Simulation summary

thermal ALD of Ru on Ru(10-11) from Ru(acac)3, then NH3, doses: 10 Pa for 2 s then 100 Pa for 10 s, with 5 s purges, acac: acetylacetonate / a mean-field microkinetic model on rev-vdW-DF2 (worse than guessing on published processes) (remark: this model missed its lab check; the precursor already loosens a ligand as it lands; the model has no sink for the precursor's carbon, so any that stays limits growth; self-limited growth) / net growth per cycle (GPC) of Ru at 400 °C: 1.1 atoms/nm²